formula  space group  system  theory  remark  result
HfZr2Ti3NiAl2  Amm2  -  LDA  -  formation energy from the elements -0.28 eV per atom
TiSnS4  P2/m  2D slab, N = 2 layers  vdW-DF-cx  doubtful  near-Fermi-level density of states (DOS, window half-width ≈ 0.2 eV) 0.190 states/eV per atom
InAl2PAs2(100) surface  I-4m2  6.1 Å thick layer  PBEsol  -  surface energy σ 0.81 J m-2
In5As4Sb  R3m  -  PBE  -  formation energy from the elements -0.20 eV per atom
half-Heusler TiPtGe  F-43m  neutral Pt vacancy, 24-atom cell, from the pure elements  PBE  -  energy of formation 3.15 eV
SnSi3SSe7  P1  -  PET-MAD-S 1.6 (machine-learned potential)  -  vt (polycrystal) 1.941 km/s; ΘD (elastic) 213.1 K
InAlS3(10-10) surface  R-3  5.5 Å thick layer  PBE  -  conduction band minimum below the vacuum level 4.62 eV
GeSi3  Pmn2_1  -  HSE06@PBE  -  calculated band gap 1.10 eV